Computed values

At the rVV10 level, C10H2Cl2O2S2 [P21/c] (at 2 GPa) (remark: without LO-TO splitting) shows a highest Γ-point phonon frequency of 3188 cm^-1.
According to DFT (PBEsol), Lu2Si2Zn [No. 71] (remark: without LO-TO splitting) has a highest Γ-point phonon frequency of 390 cm^-1.
At the HSE06 hybrid DFT level, α-niobium(IV) oxide (-0.5% biaxial strain in the (001) plane) (remark: without LO-TO splitting) shows a highest Γ-point phonon frequency of 839 cm^-1.
According to MACE-MPA-0 (machine-learned potential), Ca2O6SbY [No. 225] (remark: without LO-TO splitting) has a highest Γ-point phonon frequency of 812 cm^-1.
According to DFT (PBEsol), TaW3Ni2 [Cmmm] (remark: without LO-TO splitting) has a highest Γ-point phonon frequency of 245 cm^-1.
At the MACE-MPA-0 (machine-learned potential) level, CoMg5Pd4 [No. 123] (remark: without LO-TO splitting) shows a highest Γ-point phonon frequency of 281 cm^-1.
According to HSE06 hybrid DFT, Cu5Sc [No. 216] (remark: without LO-TO splitting) has a highest Γ-point phonon frequency of 326 cm^-1.
According to SevenNet-l3i5 (machine-learned potential), fluorite-type nickel disilicide (-0.75% biaxial strain in the (001) plane) (remark: without LO-TO splitting) has a highest Γ-point phonon frequency of 282 cm^-1.
At the PET-OMAD-S (machine-learned potential) level, Pd5AuSn3 [P63/mcm] (remark: without LO-TO splitting) shows a highest Γ-point phonon frequency of 217 cm^-1.
According to PET-MAD-S 1.6 (machine-learned potential), Cu2SSe3ZnZr [No. 1] (remark: without LO-TO splitting) has a highest Γ-point phonon frequency of 355 cm^-1.
According to DFT (PBEsol), AgS2Sc [No. 156] (remark: without LO-TO splitting) has a highest Γ-point phonon frequency of 355 cm^-1.
At the HSE06 hybrid DFT level, AgAuLu [No. 107] (remark: without LO-TO splitting) shows a highest Γ-point phonon frequency of 145 cm^-1.
According to PET-MAD-S 1.6 (machine-learned potential), BaCdPCl [R3m] (remark: without LO-TO splitting) has a highest Γ-point phonon frequency of 237 cm^-1.
According to rVV10, C34H28N4 [No. 12] (at 3 GPa) (remark: without LO-TO splitting) has a highest Γ-point phonon frequency of 3191 cm^-1.
At the CHGNet 0.3.0+D3(BJ) (machine-learned potential) level, C18H14O2S2 [P-1] (remark: without LO-TO splitting) shows a highest Γ-point phonon frequency of 3224 cm^-1.
At the DFT (PBEsol) level, GaIr4Mn3 [No. 47] (remark: doubtful; without LO-TO splitting) shows a highest Γ-point phonon frequency of 248 cm^-1.